Calculated properties

1. SrIrPt in Imma: r2SCAN main component V$_{zz}$ of the EFG tensor at Ir -16.9 ×10²¹ V/m², asymmetry parameter of the electric field gradient at Ir 0.03
2. Ti$_{3}$Mo$_{2}$Pt in Cmmm: r2SCAN main component V$_{zz}$ of the EFG tensor at Pt -13.3 ×10²¹ V/m², asymmetry parameter of the electric field gradient at Pt 0.08
3. Sr2AgAuBi2 in P3m1: r2SCAN+rVV10 main component V$_{zz}$ of the EFG tensor at Au 28.8 ×10²¹ V/m², asymmetry parameter of the electric field gradient at Au 0.00, magnitude of e²qQ/h at the Au site 380 MHz, highest Au NQR frequency 190 MHz
4. Fe5Ni2Ir in I4/mmm: r2SCAN main component V$_{zz}$ of the EFG tensor at Ni 2.45 ×10²¹ V/m², main component V$_{zz}$ of the EFG tensor at Ir -3.77 ×10²¹ V/m², asymmetry parameter of the electric field gradient at Ir 0.00
5. KIr$_{2}$F$_{11}$ in I4/mcm: r2SCAN main component V$_{zz}$ of the EFG tensor at Ir 1.67 ×10²¹ V/m², asymmetry parameter of the electric field gradient at Ir 0.25
6. BaCa$_{2}$Zn in P4/mmm: r2SCAN main component V$_{zz}$ of the EFG tensor at Ca -0.01 ×10²¹ V/m², main component V$_{zz}$ of the EFG tensor at Zn 0.60 ×10²¹ V/m²
7. Sc$_{4}$IrGa$_{3}$ in Pmm2: r2SCAN main component V$_{zz}$ of the EFG tensor at Ir 20.9 ×10²¹ V/m², asymmetry parameter of the electric field gradient at Ir 0.26, magnitude of e²qQ/h at the Ir site 413 MHz, highest Ir NQR frequency 209 MHz
8. SrLaAuTe3 in P21/m: r2SCAN+rVV10 main component V$_{zz}$ of the EFG tensor at Au 7.43 ×10²¹ V/m², asymmetry parameter of the electric field gradient at Au 0.12, magnitude of e²qQ/h at the Au site 98.2 MHz, highest Au NQR frequency 49.2 MHz